Calculated properties

1. amorphous In-Ga-Zn oxide (In:Ga:Zn = 1:2:1), Zn atom (neighbours O at 1.83, 1.86 and 1.90 Å; nearest metal Ga at 3.10 Å; 2.39 Å from the defect) at an O vacancy (charge +2; the missing O was bonded to 1 In, 1 Ga and 1 Zn; nearest metals Zn at 2.4 Å, Ga at 2.8 Å, In at 2.9 Å, Ga at 3.1 Å and Ga at 3.2 Å): LAK on r²SCAN geometries (remark: such values missed their lab check; a learned potential made the glass) quadrupole coupling C_Q of ⁶⁷Zn 60.2 MHz, field-gradient asymmetry η 0.26
2. substitutional Cl at the Se site in a freestanding 2H-WSe2 monolayer under a compressive biaxial strain of 2%: dielectric-dependent range-separated hybrid r²SCAN (remark: such values missed their lab check) transition level above valence band (+1/0) 1.65 eV, transition level below conduction band (+1/0) 1.01 eV, transition level relative to the vacuum level (+1/0) -4.05 eV, transition level above valence band (0/-1) 2.15 eV, transition level below conduction band (0/-1) 0.51 eV, transition level relative to the vacuum level (0/-1) -3.55 eV
3. decomposition of surface-bound HCOOH to surface-bound COOH and H on Ir(111) with 7.8 coadsorbed Cl atoms per nm², 1.03 nm² cell: harmonic transition-state theory on optB88-vdW//rev-vdW-DF2 (remark: the same calculation in rev-vdW-DF2 missed its lab check on clean surfaces' barriers; the layer rearranges into a higher form than its reference, and a lower one may exist; the search may have missed a lower arrangement of the layer) log10 of the forward rate constant in s⁻¹ (200 °C) 4.5, log10 of the forward rate constant in s⁻¹ (300 °C) 5.5, log10 of the forward rate constant in s⁻¹ (400 °C) 6.2, log10 of the backward rate constant in s⁻¹ (300 °C, per site at unit coverages) 5.0, log10 of the reaction probability per collision from the gas (300 °C, if the layer doesn't block it) -7.2
4. zinc-blende GaAs (F-43m), interstitial Ta, charge +1, spin 1, about C3v symmetry, nucleus: As with 4 Ga at 2.45 to 2.59 Å and 1 Ta at 2.89 Å, 2.89 Å from the atom with the most spin, mean of 3 alike: PBEsol on HSE06 geometries quadrupole coupling eQVzz/h of ⁷⁵As 41.8 MHz, net spin on the atom (in its Voronoi cell) 0.048 electrons
5. beta-Ga2O3 (C2/m, #12), beryllium-for-gallium substitution, tetrahedral Ga site, charge +1, no free-carrier scattering, 1e20 defects/cm³, averaged over directions: r²SCAN + T-matrix and Boltzmann transport (remark: this method missed its lab check on dopants that give free carriers; the defect's scattering is probably a little low; probably a little high, from the phonon mesh) reduction of the lattice thermal conductivity at 300 K 25 %, added thermal resistivity at 300 K 18 m K/kW
6. an antiparallel bilayer of GaSe-type AlSe on SnS2 in AbC CbbC stacking, sites lettered from the bottom, anions in capitals, strained to a common lattice: HSE06-D3(BJ) on r²SCAN+rVV10 geometries (remark: not checked against measurements) electrostatic potential step (vacuum above minus below) -1.3 mV
7. outward diffusion of H at the Mo(111) surface, 1.9 H atoms/nm², from its most stable site up to 2.15 Å deep to that on the surface, no tunneling: RPBE + harmonic transition-state theory on rescaled rev-vdW-DF2 geometries and vibrations (remark: the same calculation in rev-vdW-DF2 missed its lab check; run without spin, though it may be magnetic) log10 of the rate constant in s⁻¹ (200 °C) 9.3, log10 of the rate constant in s⁻¹ (300 °C) 10.0, log10 of the rate constant in s⁻¹ (400 °C) 10.5
8. indium gallium oxide (amorphous, 2 In per 1 Ga), O atom (neighbours Ga at 1.88 Å (which has 4 O), In at 2.11 Å (3 O), In at 2.23 Å (6 O), In at 2.47 Å (6 O); 3.99 Å from the defect) at an O vacancy holding one H (charge 0; as H on metal; the missing O was bonded to 2 In and 2 Ga; nearest metals Ga at 1.9 Å, Ga at 2.1 Å, In at 2.2 Å, In at 2.6 Å and Ga at 3.4 Å): r²SCAN (remark: not checked against measurements; a learned potential made the glass; the structure isn't a minimum in HSE06; it may ionize in a larger cell; this form is never the stable one in HSE06) isotropic ¹⁷O hyperfine coupling -47.3 MHz, principal ¹⁷O hyperfine value (smallest in size) -38.7 MHz, principal ¹⁷O hyperfine value (middle in size) -38.9 MHz, principal ¹⁷O hyperfine value (largest in size) -64.4 MHz
9. bond-breaking step Rh(CH2CHCH2)3* → Rh(CH2CHCH2)2(CH2CHCH)* + hydrogen adatom on rhodium (211) with a preadsorbed NH density of 7.9 nm⁻², 1.78 nm² cell: r²SCAN+rVV10//rev-vdW-DF2 (remark: the same calculation in rev-vdW-DF2 missed its lab check on clean surfaces' barriers; an adsorbed state may be short-lived; the layer rearranges into a higher form than its reference, and a lower one may exist; the barrier may be too low, as DFT didn't follow the whole path; the slab's lower magnetic state isn't used) activation barrier from the adsorbed reactant 1.06 eV
10. dissociation of adsorbed SiH2(CH3)2 into adsorbed SiH(CH3)2 and H on Pt(111): harmonic transition-state theory on optB88-vdW//rev-vdW-DF2 (remark: the same calculation in rev-vdW-DF2 missed its lab check on barriers; it probably has a faster way to split; no saddle was found on the path; a reactant or product has no intact minimum) log10 of the backward rate constant in s⁻¹ (300 °C, per site at unit coverages) 1.2
11. the reaction Al(iPr-amd)(CH3)2* → Al(CH3)2* + iPr-amd* on Co(0001), iPr-amd: N,N'-diisopropylacetamidinate: RPBE//rev-vdW-DF2 (remark: this method puts whole depositions too far uphill) reaction energy (each species adsorbed separately) 0.86 eV
12. indium zinc oxide (amorphous, 1 In per 5 Zn), Zn atom (bonded to 4 O; 2.49 Å from the defect) at interstitial H (charge -1; as a hydroxyl; nearest metals Zn at 2.0 Å, Zn at 2.3 Å, Zn at 2.5 Å, Zn at 2.5 Å and Zn at 2.8 Å): LAK on r²SCAN geometries (remark: such values missed their lab check; a learned potential made the glass; it may ionize in a larger cell; metals trap two of the electrons, and in HSE06 such forms are almost never as stable as charge +1) quadrupole coupling C_Q of ⁶⁷Zn 21.9 MHz
13. short-circuited W(110)/Hf0.5Zr0.5O2(001)/W(110) capacitor with a polar Pca2_1 film, 8 cation planes thick, ordered alloy, bcc W strained to fit the film, single domain, polarization counted from cubic fluorite, with Ge in place of all the outermost cations at its top interface, polarized toward the top interface, at the interface that the polarization points toward: r²SCAN+rVV10 (remark: not checked against measurements; an interface reacted) areal density of contacts from the film's O to the electrode's W 16.4 per nm², shortest length of contacts from the film's O to the electrode's W 2.02 Å, mean length of contacts from the film's O to the electrode's W 2.13 Å, areal density of contacts from the film's Ge to the electrode's W 20.2 per nm², shortest length of contacts from the film's Ge to the electrode's W 2.48 Å, mean length of contacts from the film's Ge to the electrode's W 2.91 Å
14. single interstitial Sc atom in a-Si2N2O, charge +3, Fermi level at mid-gap, mean over cells' lowest sites: PBEsol on r²SCAN geometries (remark: not checked against measurements; a learned potential made the glass; the guest binds to a flaw of the glass in some cells) solution energy (against bulk Sc) 0.43 eV, solution energy (against a free Sc atom) -4.10 eV
15. InAl3As4 (P-43m), Cu on Al's site, an ordered alloy: r²SCAN Bader charge of the Cu atom (defect charge -2) 0.22 e
16. AlI3–Cl bond-breaking step AlClI3* → AlI3* + Cl* on Al-terminated D023-ZrAl3(110): rev-vdW-DF2 (remark: this method puts whole depositions too far uphill) reaction energy (each species adsorbed separately) -1.11 eV
17. an extra Y atom in amorphous SiOCN with 11% H, charge +1, mean over cells: HSE06 on r²SCAN geometries (remark: not checked against measurements; the glass is a bond-switching model; an electronic state is unsure; a lower path may be missing) barrier to migrate 10 Å from its lowest site 3.37 eV
18. InP (F-43m, #216), Ge_In at the P-core Lomer edge dislocation, Burgers vector 1/2⟨110⟩, line along ⟨110⟩, glide plane (001), core structure: 5/7 ring, one defect per 16.7 Å of line: r²SCAN (remark: this method missed its lab check in Si; includes the potential of a charged line, which depends on the cell; the crystal between the cell's cores is strongly sheared) binding energy to the dislocation (positive if they attract, Fermi level 0.37 eV above the valence band) 0.60 eV, binding energy to the dislocation (positive if they attract, Fermi level 0.61 eV above the valence band) 0.60 eV
19. (0001) surface of ruthenium carrying 1.0 I per nm² on the terrace, etch step *Ru + *I → RuI(g) (the Ru is an adatom, and takes I from the terrace), 1.01 nm² cell: rev-vdW-DF2//r²SCAN+rVV10 (remark: not checked against measurements; its electronic state is in doubt) reaction energy (to the adsorbed products, before desorption) 0.42 eV
20. AlHI2* → AlI2* + H* step on the (001) face of Al/Cu-terminated η2-CuAl, indexed with b < c < a: harmonic transition-state theory on optB88-vdW//rev-vdW-DF2 (remark: the same calculation in rev-vdW-DF2 missed its lab check on barriers) log10 of the forward rate constant in s⁻¹ (200 °C) 6.6, log10 of the forward rate constant in s⁻¹ (300 °C) 7.9, log10 of the forward rate constant in s⁻¹ (400 °C) 8.7, log10 of the backward rate constant in s⁻¹ (300 °C, per site at unit coverages) 8.4, log10 of the reaction probability per collision from the gas (300 °C) 0.0
21. amorphous HfO2 on amorphous In3GaZn2O8, Ga atom (bonded to 3 O at 1.85 to 1.97 Å and 1 Zn at 2.48 Å; 1.4 Å from the defect's centre; 1.1 Å into the amorphous In3GaZn2O8 from the interface) at an O vacancy (charge 0; 0.5 Å into the amorphous In3GaZn2O8 from the interface) in a stack: r²SCAN ΔSCF on HSE06 geometries (remark: atoms' shifts narrowly missed their lab check; one small model of the interface) core-level Ga 2p binding-energy shift (relative to the same atom without the defect) -0.28 eV
22. sapphire (Al2O3), chlorine-for-oxygen substitution, net spin 1 μB at charge 0 and 0 μB at charge -1: DD-r²SCAN (remark: one charge is never the lowest (negative U); such values missed their lab check) vertical photoionization energy (electron release from charge -1) 3.57 eV, vertical emission energy if radiative (hole capture at charge -1) 6.58 eV
23. Al segregated to the coincidence interface between Mo(110) and Ti(0001), one solute atom per 1.05 nm², matched at 15:14 surface cells, rotated by 0.4°, Ti strained by 1.4% and -0.6%: RPBE (remark: not checked against measurements; an idealized interface, with no sites tried inside the Ti; the partner has distorted; a lower, rearranged form isn't counted; may depend strongly on the coverage) segregation energy from a substitutional site in bulk Mo (negative if bound) (most stable site) -0.34 eV
24. monoclinic HfO2 (P21/c), Ba on Hf's site next to a vacancy of O, charge +1, spin 1/2, on the O site with 3 Hf at a mean 2.08 Å, about C1 symmetry, nucleus: O with 2 Hf at 2.07 to 2.25 Å, 1 O at 2.31 Å and 1 Ba at 2.42 Å, with the most spin: HSE (remark: this charge is never the stable one) net p spin on the atom (in its PAW sphere) 0.580 electrons